First-principles data

compound  theory  remark  log10 of an upper bound on the rate constant in s⁻¹ (300 °C, in 100 Pa of N2)
gas-phase reaction Al(CH3)I2 → Al(CH3)I + I  a collision-limit estimate on PBE0-D3(BJ) with Lindemann falloff  not checked against measurements  -13.8
gas-phase reaction Cu(P(CH3)3)Cp → Cu(P(CH3)3) + Cp  a collision-limit estimate on PBE0-D3(BJ) with Lindemann falloff  not checked against measurements  -12.1